Simulation summary

At the ωB97X-D3(BJ) level, the Si(CH₃)₄ + HBr → SiBr(CH₃)₃ + CH₄ protolysis transition state in the gas phase (singlet pathway) shows a H-C distance (forming bond) of 1.20 Å and a forming-bond H-C Mayer BO of 0.59.

According to ωB97X-D3(BJ), the transition state of the gas-phase protolysis RuCp2 + CH3CH2OH → Ru(CH3CH2O)Cp + CpH (singlet pathway) has a H-C distance (forming bond) of 1.29 Å and a forming-bond H-C Mayer BO of 0.59.